{"formula": "a single Ta adatom on bare TiC(100)", "case": "unreacted with the surface", "xc": "RPBE", "remark": "the same calculation in r2SCAN+rVV10 missed its lab check", "E_bind vs. free atom (> 0 if bound) [eV]": 5.02}
{"formula": "GaN", "sg": "P63mc", "case": "B on Ga's site at the extrinsic stacking fault on (0001), charge 0", "xc": "PBEsol on r²SCAN geometries", "remark": "not checked against measurements", "segregation energy at the site closest to the fault plane (negative = bound) [eV]": -0.016, "segregation energy at the lowest-energy site near the fault (negative = bound) [eV]": -0.023}
{"formula": "covellite CuS", "case": "r²SCAN geometry", "xc": "LAK + Boltzmann transport with a constant mean free path", "remark": "the same calculation in r2SCAN missed its lab check; so anisotropic that a polycrystal's value can lie far from the mean", "ordinary Hall coefficient R0 at 295 K in a weak field parallel to a (negative for electron-like carriers) [×10⁻¹⁰ m³/C]": 3.92, "initial slope dρ_H/dB of the ordinary Hall resistivity at 295 K for B ∥ c (negative if electron-like) [×10⁻¹⁰ m³/C]": 6.52, "directionally averaged low-field Hall coefficient R0 at T = 295 K [×10⁻¹⁰ m³/C]": 4.79}
{"formula": "Ge_Ga defect in a free-standing GaS monolayer", "xc": "rev-vdW-DF2", "remark": "a lower bound, as the guest's own compounds aren't counted; not checked against measurements", "energy of formation when neutral, gallium-rich, taking germanium from its diamond-structure crystal [eV]": 1.87, "energy of formation when neutral, sulfur-rich, taking germanium from its diamond-structure crystal [eV]": 0.59}